First-principles data

Si–H bond cleavage in the silicon cluster model Si(SiH<sub>3</sub>)<sub>3</sub>-H by NH<sub>2</sub>O⁻ in aqueous solution, 3 further explicit waters, etchant at 1 mol/L, associative path; PBE0-D3(BJ)/SMD//B3LYP-D4 (remark: this method missed its lab check; the change with temperature is unreliable); per-bond log10 TST rate (rate in s⁻¹) for 1 M etchant at T = 80 °C -0.3
aqueous cleavage of the Si-Cl bond of Si(OSiH3)2(OH)-Cl (a cluster model of SiO2 with leftover Cl) by water, 3 further explicit waters, in pure water, associative path; r²SCAN-D4/SMD//B3LYP-D4 (remark: this method missed its lab check; the change with temperature is unreliable); log10 of the per-bond transition state theory rate in s⁻¹ at 80 °C in pure H2O 5.3; log10 of the per-bond transition state theory rate in s⁻¹ at 160 °C in pure H2O 5.2